DFT results

* the gas-phase reaction GaH2(NiPr2) → GaH2 + NiPr2: PBE0-D3(BJ) R(Ga-N_LG) in the reactant, LG = leaving group 1.814 Å, total Wiberg-Mayer bond index to the leaving ligand 1.10, relaxed force constant (1/compliance constant) of the scissile bond 365 N/m, Bader charge of the leaving ligand in the reactant -0.51 e, unrelaxed electronic dissociation energy 349 kJ mol⁻¹
* gas-phase reaction Ga(guan) → Ga + guan, guan: N,N'-diisopropyl-2-dimethylamidoguanidinato: PBE0-D3(BJ) R(Ga-N_LG) in the reactant, LG = leaving group 2.114 Å, total Wiberg-Mayer bond index to the leaving ligand 1.10, Bader charge of the leaving ligand in the reactant -0.61 e, unrelaxed electronic dissociation energy 435 kJ mol⁻¹
* the gas-phase reaction GaEt3(NMe3) → GaEt3 + NMe3: PBE0-D3(BJ) R(Ga-N_LG) in the reactant, LG = leaving group 2.207 Å, total Wiberg-Mayer bond index to the leaving ligand 0.38, relaxed force constant (1/compliance constant) of the scissile bond 65 N/m, Bader charge of the leaving ligand in the reactant 0.10 e, unrelaxed electronic dissociation energy 113 kJ mol⁻¹
* the gas-phase reaction GaF3(NH3) → GaF3 + NH3: PBE0-D3(BJ) R(Ga-N_LG) in the reactant, LG = leaving group 2.042 Å, total Wiberg-Mayer bond index to the leaving ligand 0.44, relaxed force constant (1/compliance constant) of the scissile bond 137 N/m, Bader charge of the leaving ligand in the reactant 0.17 e, unrelaxed electronic dissociation energy 187 kJ mol⁻¹
* gas-phase reaction GaMe2(NEtMe) → GaMe2 + NEtMe: PBE0-D3(BJ) R(Ga-N_LG) in the reactant, LG = leaving group 1.825 Å, total Wiberg-Mayer bond index to the leaving ligand 1.00, relaxed force constant (1/compliance constant) of the scissile bond 348 N/m, Bader charge of the leaving ligand in the reactant -0.55 e, unrelaxed electronic dissociation energy 343 kJ mol⁻¹
* gas-phase reaction GaMe3(NH3) → GaMe3 + NH3: PBE0-D3(BJ) R(Ga-N_LG) in the reactant, LG = leaving group 2.189 Å, total Wiberg-Mayer bond index to the leaving ligand 0.38, relaxed force constant (1/compliance constant) of the scissile bond 66 N/m, Bader charge of the leaving ligand in the reactant 0.10 e, unrelaxed electronic dissociation energy 87 kJ mol⁻¹
* the gas-phase reaction GaCl2(NEt2) → GaCl2 + NEt2: PBE0-D3(BJ) R(Ga-N_LG) in the reactant, LG = leaving group 1.786 Å, total Wiberg-Mayer bond index to the leaving ligand 1.01, relaxed force constant (1/compliance constant) of the scissile bond 414 N/m, Bader charge of the leaving ligand in the reactant -0.45 e, unrelaxed electronic dissociation energy 322 kJ mol⁻¹
* gas-phase reaction GaCl2(NC4H8) → GaCl2 + NC4H8, NC4H8: pyrrolidino: PBE0-D3(BJ) R(Ga-N_LG) in the reactant, LG = leaving group 1.780 Å, total Wiberg-Mayer bond index to the leaving ligand 1.01, relaxed force constant (1/compliance constant) of the scissile bond 422 N/m, Bader charge of the leaving ligand in the reactant -0.46 e, unrelaxed electronic dissociation energy 314 kJ mol⁻¹
* gas-phase reaction GaH2(hmds) → GaH2 + hmds, hmds: bis(trimethylsilyl)amido: PBE0-D3(BJ) R(Ga-N_LG) in the reactant, LG = leaving group 1.839 Å, total Wiberg-Mayer bond index to the leaving ligand 1.00, relaxed force constant (1/compliance constant) of the scissile bond 320 N/m, Bader charge of the leaving ligand in the reactant -0.55 e, unrelaxed electronic dissociation energy 414 kJ mol⁻¹
* gas-phase reaction GaMe2(NSi2H6) → GaMe2 + NSi2H6, NSi2H6: disilylamido: PBE0-D3(BJ) R(Ga-N_LG) in the reactant, LG = leaving group 1.865 Å, total Wiberg-Mayer bond index to the leaving ligand 0.87, relaxed force constant (1/compliance constant) of the scissile bond 278 N/m, Bader charge of the leaving ligand in the reactant -0.61 e, unrelaxed electronic dissociation energy 431 kJ mol⁻¹
* gas-phase reaction GaCl2(NCO) → GaCl2 + NCO: PBE0-D3(BJ) R(Ga-N_LG) in the reactant, LG = leaving group 1.802 Å, total Wiberg-Mayer bond index to the leaving ligand 0.80, relaxed force constant (1/compliance constant) of the scissile bond 333 N/m, Bader charge of the leaving ligand in the reactant -0.61 e, unrelaxed electronic dissociation energy 406 kJ mol⁻¹